Calculated properties

Compound & Space group & Theory & VRH shear modulus G [GPa] & Hill-averaged Young's modulus [GPa] & Energy relative to the composition-weighted average of InN and AlN in their F-43m forms [meV per atom] & Voigt-Reuss-Hill Poisson ratio ν_VRH & Polycrystalline longitudinal sound velocity [km/s] & Speed of sound (shear waves, polycrystal) [km/s] \\
\hline
tetragonal ordered Al0.5In0.5N & #115 & MACE-MPA-0 (machine-learned potential) & 73.46 & 190.5 & 46.10 & 0.297 & 6.830 & 3.671 \\